Simulation summary

We ran r²SCAN on monoclinic InHfTi₂N₄ (P2/m, No. 10) and found that its shortest N–neighbor distance in the first coordination shell is 2.170 Å and its distance from nitrogen to the furthest atom in its first coordination sphere is 2.270 Å. We ran rev-vdW-DF2 on monoclinic HgN₆ (P2₁/c, No. 14) and found that its shortest N–neighbor distance in the first coordination shell is 1.153 Å and its distance from nitrogen to the furthest atom in its first coordination sphere is 1.230 Å. When Y8ON (C2) is calculated with r²SCAN, the shortest N–neighbor distance in the first coordination shell is 2.188 Å and the distance from nitrogen to the furthest atom in its first coordination sphere is 2.197 Å. When monoclinic C₈H₄N₂Se₂ (P2₁/c, No. 14) is calculated with HSE06+D3, the shortest N–neighbor distance in the first coordination shell is 1.282 Å and the distance from nitrogen to the furthest atom in its first coordination sphere is 1.383 Å.